Computed values

[HSE06] h-ZrRuP in P-62m, r2SCAN structure: average carrier speed at the Fermi level = 3.27 ×10⁵ m/s
[LAK] Rh3 Te8 in No. 148, r2SCAN lattice parameters and atomic positions (remark: without dispersion, so weakly bound layers or chains may lie too far apart): average carrier speed at the Fermi level = 4.42 ×10⁵ m/s
[LAK] Co6 Ge6 Mg1 in No. 191, r2SCAN lattice parameters and atomic positions: average carrier speed at the Fermi level = 5.35 ×10⁵ m/s
[HSE06] Cr3Si-type Mo3Si, r2SCAN lattice parameters and atomic positions: average carrier speed at the Fermi level = 7.61 ×10⁵ m/s